Calculated properties

crystal  system  functional  E_form [eV]
β-TcCl3  neutral Cl monovacancy (V_Cl) (site 2 of 2), supercell of 32 atoms, under chlorine-rich conditions  rVV10  2.86